| compound | space group | system | functional | remark | electron affinity [eV] | experiment |
|---|---|---|---|---|---|---|
| boron phosphide (BP) | - | 2D slab | optB86b-vdW | - | 4.30 | - |
| ordered Sb2S0.5Se0.5Te2 | Pm | 2D slab, 1 ML | PBE+D3(BJ) | doubtful | 4.69 | - |
| zinc selenide (ZnSe) | - | film with its surfaces parallel to the (11-20) planes, around 8 Å in thickness | r2SCAN+D4+SOC | - | 3.59 | - |
| CaCl2 | R-3m | sheet, 3 layers | rev-vdW-DF2 | - | 2.76 | - |
| altaite (lead telluride) | - | (110) slab, thickness t = 4.6 Å | DFT-PBE | - | 3.34 | PbTe (cubic, Fm-3m): electron affinity = 4.6 eV (298 K) |
| bismuth telluroiodide (BiTeI) | P3m1 | 2D slab, 1 ML | r2SCAN+rVV10 | doubtful | 3.96 | - |
| CsNiCl3-type cesium cadmium bromide (10-10) | - | thickness t = 19.8 Å | DFT-PBEsol | - | 2.82 | - |
| Pd2TeSe3 | P21 | (100) surface, 12.1 Å film | DFT-PBE | - | 4.28 | - |
| Ga2AlAs3 | Imm2 | (010) surface, 12.1 Å film | DFT-PBEsol | - | 4.29 | - |
| ordered PbSe0.5S0.5 | - | 2D slab | DFT (LDA) | doubtful | 4.95 | - |
| lanthanum tantalate (LaTaO4) | Cmc2_1 | (010) slab, thickness t = 22.5 Å | DFT-PBE | - | 2.76 | - |
| ordered Mg0.5Zn0.5Se (11-20) | P3m1 | thickness t = 8.2 Å | DFT-PBE | - | 3.57 | - |
| H2MnO2 | - | neutral oxygen vacancy (V_O) in a sheet, cell size N_atoms = 35 | RPBE | not the ground state; doubtful | 1.02 | - |
| zinc blende cadmium oxide (110) | - | thickness t = 5.4 Å | DFT (r2SCAN) | - | 4.63 | - |
| tetragonal lithium metaborate (110) | - | thickness t = 6.0 Å | DFT-PBE | - | 1.07 | - |
| rubidium borohydride (RbBH4) | - | film with its surfaces parallel to the (001) planes, film thickness ~10 Å, plane indexed on the ordered lattice, Cl replacing the outermost H atoms | DFT-PBE | - | 2.49 | - |